Computed values

| Formula | Space group | Case | Method | Remark | Result |
|---|---|---|---|---|---|
| Ti-Al compound TiAl3 | I4/mmm, No. 139 | D0₂₂, uniaxial tension along [100], other stresses relaxed | r²SCAN | - | ε_trans (⊥ load, ⊥ [010]) at ε_axial = +13.1% 1.0 %; ε_trans (⊥ load, ⊥ [010]) at ε_axial = +13.8% 3.8 %; ε_trans (⊥ load, ⊥ [010]) at ε_axial = +15% 5.0 % |
| Ru | Fm-3m | under a constant hydrostatic tension of 2 GPa, in tension along [111], other stresses relaxed, stress and strain counted from the hydrostatic state | r²SCAN | - | transverse strain along [1-10] at 1% tensile strain -0.2 %; transverse strain along [1-10] at 2.5% tensile strain -0.4 % |
| indium phosphide (InP) | F-43m, No. 216 | ordered alloy with aluminum at a site fraction x = 1/8 on the indium sublattice, electrically neutral F-43m cell of In7AlP8, tensile test along [111], fully relaxed apart from the imposed strain | r²SCAN | - | transverse strain along [1-10] at 1% tensile strain -0.2 %; transverse strain along [1-10] at 2.5% tensile strain -0.5 %; transverse strain along [1-10] at 5% tensile strain -1.0 %; transverse strain along [1-10] at 7.5% tensile strain -1.4 %; transverse strain along [1-10] at 10% tensile strain -1.7 %; transverse strain along [1-10] at 12.5% tensile strain -1.9 % |
| gallium antimonide (GaSb) | F-43m, No. 216 | tensile axis ∥ [221], all other σij = 0 | r²SCAN | - | transverse strain along [1-10] at 1% tensile strain -0.1 %; transverse strain along [1-10] at 2.5% tensile strain -0.2 %; transverse strain along [1-10] at 5% tensile strain -0.3 %; transverse strain along [1-10] at 7.5% tensile strain -0.3 %; transverse strain along [1-10] at 10% tensile strain -0.4 %; transverse strain along [1-10] at 12.5% tensile strain -0.5 % |
| tungsten carbide (WC) | P-6m2, No. 187 | WC prototype, [2-1-13] tensile loading, all other stresses zero | r²SCAN | past the first instability in r2SCAN | ε_trans (⊥ load, ⊥ [01-10]) at ε_axial = +15% -2.6 %; ε_trans (⊥ load, ⊥ [01-10]) at ε_axial = +17.5% -3.2 %; ε_trans (⊥ load, ⊥ [01-10]) at ε_axial = +20% -4.0 % |
| TiN | Fm-3m | ordered alloy with F on 1 of 8 N sites, neutral Ti8N7F cell of symmetry Fm-3m, in tension along [100], other stresses relaxed | r²SCAN | - | ε_trans (⊥ load, ⊥ [010]) at ε_axial = +1% -0.2 %; ε_trans (⊥ load, ⊥ [010]) at ε_axial = +2.5% -0.5 %; ε_trans (⊥ load, ⊥ [010]) at ε_axial = +5% -0.9 %; ε_trans (⊥ load, ⊥ [010]) at ε_axial = +7.5% -1.3 %; ε_trans (⊥ load, ⊥ [010]) at ε_axial = +10% -1.7 %; ε_trans (⊥ load, ⊥ [010]) at ε_axial = +12.5% -2.1 % |
| titanium nitride (Ti2N) | P42/mnm, No. 136 | anti-rutile-type structure, in tension along [001], other stresses relaxed | r²SCAN | - | ε_trans (⊥ load, ⊥ [100]) at ε_axial = +15% -3.0 %; ε_trans (⊥ load, ⊥ [100]) at ε_axial = +17.5% -3.5 %; ε_trans (⊥ load, ⊥ [100]) at ε_axial = +20% -3.9 %; ε_trans (⊥ load, ⊥ [100]) at ε_axial = +22.5% -4.4 %; ε_trans (⊥ load, ⊥ [100]) at ε_axial = +25% -4.8 %; ε_trans (⊥ load, ⊥ [100]) at ε_axial = +27.5% -5.3 % |
| SiC | P63mc, No. 186 | wurtzite, uniaxial tension along [2-1-10], all other stress components relaxed | r²SCAN | - | transverse strain along [0001] at 30% tensile strain -2.4 %; transverse strain along [0001] at 32.5% tensile strain -2.7 %; transverse strain along [0001] at 35% tensile strain -3.0 % |
| ruthenium silicide (RuSi) | Pm-3m, No. 221 | tensile axis ∥ [210], all other σij = 0 | r²SCAN | past the first instability in r2SCAN | ε_trans (⊥ load, ⊥ [001]) at ε_axial = +7.5% -2.8 %; ε_trans (⊥ load, ⊥ [001]) at ε_axial = +10% -3.5 %; ε_trans (⊥ load, ⊥ [001]) at ε_axial = +12.5% -4.2 %; ε_trans (⊥ load, ⊥ [001]) at ε_axial = +15% -4.9 %; ε_trans (⊥ load, ⊥ [001]) at ε_axial = +17.5% -5.5 %; ε_trans (⊥ load, ⊥ [001]) at ε_axial = +20% -6.2 % |
| Ag | Fm-3m, No. 225 | tensile axis ∥ [111], all other σij = 0 | r²SCAN | past the first instability in r2SCAN | transverse strain along [1-10] at 22.5% tensile strain -3.4 %; transverse strain along [1-10] at 23.8% tensile strain -3.5 %; transverse strain along [1-10] at 25% tensile strain -3.6 % |
| zinc sulfide (ZnS) | P63mc, No. 186 | wurtzite, uniaxial tension along [0001], all other stress components relaxed | r²SCAN | - | ε_trans (⊥ load, ⊥ [2-1-10]) at ε_axial = +1% -0.2 %; ε_trans (⊥ load, ⊥ [2-1-10]) at ε_axial = +2.5% -0.6 %; ε_trans (⊥ load, ⊥ [2-1-10]) at ε_axial = +5% -1.1 %; ε_trans (⊥ load, ⊥ [2-1-10]) at ε_axial = +7.5% -1.5 %; ε_trans (⊥ load, ⊥ [2-1-10]) at ε_axial = +10% -1.8 %; ε_trans (⊥ load, ⊥ [2-1-10]) at ε_axial = +12.5% -1.9 % |